First-principles data

Q: What does r²SCAN give for YSc3Al4 (Pmma, #51)?
A: The volume-specific absorption cross-section σ_abs/V of a small sphere in H₂O (400–700 nm) is 14 μm²/μm³ and the volume-specific absorption cross-section σ_abs/V of a small sphere in H₂O (700–1350 nm) is 4.7 μm²/μm³.

Task: estimate the r²SCAN result for Hf4MnPd (P4/mmm, #123).
Answer: volume-specific absorption cross-section σ_abs/V of a small sphere in H₂O (400–700 nm) 15 μm²/μm³ and volume-specific absorption cross-section σ_abs/V of a small sphere in H₂O (700–1350 nm) 5.1 μm²/μm³

Task: estimate the r²SCAN result for PtCu2Zn5 (I4/mmm, #139).
Answer: volume-specific absorption cross-section σ_abs/V of a small sphere in H₂O (400–700 nm) 23 μm²/μm³ and volume-specific absorption cross-section σ_abs/V of a small sphere in H₂O (700–1350 nm) 1.8 μm²/μm³

Q: What does r²SCAN give for La8Cu2Zn (C2/m, #12)?
A: The volume-specific absorption cross-section σ_abs/V of a small sphere in H₂O (400–700 nm) is 17 μm²/μm³ and the volume-specific absorption cross-section σ_abs/V of a small sphere in H₂O (700–1350 nm) is 3.7 μm²/μm³.

Task: estimate the r2SCAN+rVV10 result for Y6SnTe3Se2 (C2/m, #12).
Answer: volume-specific absorption cross-section σ_abs/V of a small sphere in H₂O (400–700 nm) 19 μm²/μm³ and volume-specific absorption cross-section σ_abs/V of a small sphere in H₂O (700–1350 nm) 17 μm²/μm³

Task: estimate the r²SCAN result for LaIrCd (Cmcm, #63).
Answer: volume-specific absorption cross-section σ_abs/V of a small sphere in H₂O (400–700 nm) 13 μm²/μm³ and volume-specific absorption cross-section σ_abs/V of a small sphere in H₂O (700–1350 nm) 4.7 μm²/μm³

Task: estimate the r²SCAN result for Nb3W2Mo4 (P-3m1).
Answer: volume-specific absorption cross-section σ_abs/V of a small sphere in H₂O (400–700 nm) 11 μm²/μm³ and volume-specific absorption cross-section σ_abs/V of a small sphere in H₂O (700–1350 nm) 3.8 μm²/μm³

Task: estimate the r²SCAN result for TaNb2Rh3 (P4/mmm, #123).
Answer: volume-specific absorption cross-section σ_abs/V of a small sphere in H₂O (400–700 nm) 10 μm²/μm³ and volume-specific absorption cross-section σ_abs/V of a small sphere in H₂O (700–1350 nm) 5.3 μm²/μm³

Q: What does r²SCAN give for Cu4AgZn2 (Immm, #71)?
A: The volume-specific absorption cross-section σ_abs/V of a small sphere in H₂O (400–700 nm) is 23 μm²/μm³ and the volume-specific absorption cross-section σ_abs/V of a small sphere in H₂O (700–1350 nm) is 1.8 μm²/μm³.

Q: What does r²SCAN give for TiZnAl6 (P4/mmm, #123)?
A: The volume-specific absorption cross-section σ_abs/V of a small sphere in H₂O (400–700 nm) is 7.1 μm²/μm³ and the volume-specific absorption cross-section σ_abs/V of a small sphere in H₂O (700–1350 nm) is 2.3 μm²/μm³.

Task: estimate the r²SCAN result for Sc2MgZn16 (R3m, #160).
Answer: volume-specific absorption cross-section σ_abs/V of a small sphere in H₂O (400–700 nm) 9.0 μm²/μm³ and volume-specific absorption cross-section σ_abs/V of a small sphere in H₂O (700–1350 nm) 4.4 μm²/μm³

Q: What does r²SCAN give for cubic perovskite ScRh3B?
A: The volume-specific absorption cross-section σ_abs/V of a small sphere in H₂O (400–700 nm) is 9.6 μm²/μm³ and the volume-specific absorption cross-section σ_abs/V of a small sphere in H₂O (700–1350 nm) is 3.3 μm²/μm³.